Calculated properties

Ir3Sc5Y2 in #36, 193Ir Mössbauer spectroscopy by r2SCAN → average Mössbauer isomer shift (IS) referenced to iridium metal 2.32 mm/s
GdInTeO6 in P312 by r2SCAN → net spin moment 0.78 μ_B/atom